Computed values

compound & space group & system & functional & linear thermal expansivity α averaged over 300–1200 K in molecular dynamics with a DFT-corrected ML force field [ppm/K] & α_max − α_min among the a, b and c axes (300 K to 1200 K, MD, DFT-corrected potential) [ppm/K] & unsigned secant linear expansion coefficient α from 300 K to 1200 K [ppm/K] \\
\hline
paraelectric BaAl2O4 & - & temperature: 1200 & PET-MAD corrected by r2SCAN & 9.4 & 5.6 & 9.4 \\
ArSi3O6 & R-3m, no. 166 & temperature: 1200 & PET-MAD corrected by r2SCAN & -1.5 & 1.4 & 1.5 \\